Simulation summary

formula & symmetry & case & theory & remark & energy of substitution [eV] \\
\hline
Mg3ZnO4 & Imm2, no. 44 & substitutional Cd impurity at the Zn site, 1 out of 4 & r2SCAN-L & doubtful: it includes the strain energy of another functional's geometry & 1.31 \\
Ru2Ni5Ge2Si2 & P3m1, no. 156 & substitutional Mn impurity at the Ni site (next to 1 Ge, 3 Ni, 6 Ru and 4 Si), 1 out of 15 & r²SCAN & doubtful & 0.25 \\
CaCu3Se3 & R-3, no. 148 & substitutional Sc impurity at the Ca site, 1 out of 4 & r2SCAN+rVV10 & doubtful: it includes the strain energy of another functional's geometry & -0.24 \\
MgRh2PdB & P2/m & Li substituting for Pd, 1 in 6 & r²SCAN & - & -0.01 \\
Ba2Nb2O7 & Cmc21, no. 36 & substitutional Zr impurity at the Nb site (6-fold site), 1 out of 8 & r²SCAN & - & 1.06 \\
MgLa3Pt2AuIn2 & Amm2, no. 38 & substitutional Hg impurity at the In site, 1 out of 8 & r²SCAN & - & 0.22 \\
MgPd2Cu & C2/m, no. 12 & substitutional Co impurity at the Cu site, 1 out of 8 & r²SCAN & doubtful: it relaxed to a cell whose proportions differ from the given one's by over 8% & 0.46 \\
K2Na2SSe & P4mm, no. 99 & substitutional As impurity at the S site, 1 out of 4 & HSE & doubtful: it includes the strain energy of another functional's geometry & 3.10 \\
TlSe-type InTe & - & substitutional Sn impurity at the In site (4-fold site), 1 out of 16 & r2SCAN+rVV10 & doubtful: it includes the strain energy of another functional's geometry & 1.03 \\
InAlAsSb & R3m, no. 160 & substitutional Te impurity at the Sb site (next to 1 Al and 3 In), 1 out of 8 & r2SCAN+rVV10 & doubtful & 0.12 \\
BaCu2O2 & I41/amd, no. 141 & substitutional Hg impurity at the Cu site, 1 out of 12 & HSE & - & 1.80 \\
Cu2GeSSe2 & Cm, no. 8 & substitutional Ga impurity at the Ge site, 1 out of 5 & r²SCAN & - & -1.24 \\
Mg2Ir5GaB2 & P4/mbm & Al substituting for Ga, 1 in 4 & r2SCAN+rVV10 & - & -0.76 \\
TaSiTe & P4/nmm, no. 129 & substitutional Br impurity at the Te site, 1 out of 8 & MACE-MPA-0 (machine-learned potential) & doubtful: it includes the strain energy of another functional's geometry & 0.20 \\
MgZnSe2 & Pmc21, no. 26 & substitutional P impurity at the Se site (site 2 of 2), 1 out of 16 & HSE & doubtful: it includes the strain energy of another functional's geometry & 2.76 \\
PtSi2 & Pnnm, no. 58 & substitutional Bi impurity at the Si site, 1 out of 16 & HSE & - & 1.00 \\
HfRh2Ga & I4/mmm & Ni substituting for Rh, 1 in 16 & GGA-PBEsol & - & 0.98 \\
ScTi5N6 & C2/m, no. 12 & substitutional S impurity at the N site (site 2 of 2), 1 out of 24 & r²SCAN & - & 2.75 \\
Zn3Ta2O8 & C2/c & Bi substituting for Zn (site 1 of 2), 1 in 6 & AM05 & doubtful: it includes the strain energy of another functional's geometry & 2.92 \\
B2 CoAl & Pm-3m & Sb substituting for Co, 1 in 16 & GGA-PBEsol & doubtful: two programs disagree under PBEsol & 4.50 \\
stannite Cu2ZnGeS4 & I-42m & In substituting for Zn, 1 in 5 & GGA-PBEsol & - & 1.28 \\
IrGe4 & P3121 & Zn substituting for Ge (site 2 of 3), 1 in 24 & HSE & - & 0.61 \\
Sc2SiTe & R-3m, no. 166 & substitutional As impurity at the Si site, 1 out of 7 & GGA-PBEsol & - & -1.80 \\
RuCo8S8 & I4/mmm, no. 139 & substitutional Cl impurity at the S site (4-fold site), 1 out of 16 & r²SCAN & - & 1.12 \\
Pt5InBi & P4/mmm, no. 123 & substitutional Sn impurity at the Bi site, 1 out of 4 & MS-B86bl & doubtful: it includes the strain energy of another functional's geometry & -1.14 \\
Cd3HgSe4 & Pmn21, no. 31 & substitutional Au impurity at the Hg site, 1 out of 4 & GGA-PBEsol & - & 1.35 \\
Ta2W2SSe7 & P3m1, no. 156 & substitutional Bi impurity at the Se site (site 3 of 7), 1 out of 21 & HSE06+D3(BJ) & doubtful: it includes the strain energy of another functional's geometry & 2.68 \\
n = 2 Ruddlesden–Popper Sr3Ti2O7 & - & substitutional Ni impurity at the Ti site, 1 out of 4 & GAM & - & 7.90 \\
ZnCN2 & C2, no. 5 & substitutional Ge impurity at the C site, 1 out of 8 & LDA & doubtful: it includes the strain energy of another functional's geometry & 3.03 \\
CaIrFeGe2 & I-4m2, no. 119 & substitutional Zn impurity at the Fe site, 1 out of 5 & PET-OMat-S (machine-learned potential) & - & 0.30 \\
L12 Pt3In & Pm-3m, no. 221 & substitutional Ga impurity at the Pt site, 1 out of 24 & HSE & - & -1.29 \\
Ti4O5 & I4/m, no. 87 & substitutional W impurity at the Ti site, 1 out of 16 & r2SCAN+SOC & doubtful: it includes the strain energy of another functional's geometry & 4.73 \\